Computed values

| crystal | space group | case | expt. | method | remark | result |
|---|---|---|---|---|---|---|
| C4H5N3Se | P-1 | at 1.5 GPa | - | rVV10 | doubtful: the cell isn't fully relaxed | computed bandgap energy 3.00 eV |
| CsBrF<sub>6</sub> (cesium hexafluorobromate(V)) | R-3m | in the CsClF<sub>6</sub> lattice | - | PBEsol | - | median photon energy hν for optical transitions 7.141 eV |
| ZnO (zinc monoxide) | P3m1 | - | ZnO (P63mc): band gap = 3.2 eV (bulk) | HSE06 | - | computed bandgap energy 2.41 eV |
| SnW<sub>2</sub>Se<sub>4</sub>Te<sub>2</sub> | P3m1 | - | - | r2SCAN+rVV10 | - | computed bandgap energy 0.00 eV |